Calculated properties

Compound & Space group & System & Theory & E$_{surf}$ [J m⁻²] \\
\hline
Al$_{6}$Ti$_{3}$Ge & No. 65 & (130) surface & DFT-PBEsol & 1.77 \\